Task: estimate the PBEsol on r2SCAN geometries result for vacancy-assisted calcium migration in TiN (space group Fm-3m, #225) (substituting for Ti, as a complex with a vacant Ti site) (remark: the same calculation in r2SCAN missed its lab check).
Answer: extrinsic diffusion activation energy (fixed vacancy concentration) 3.84 eV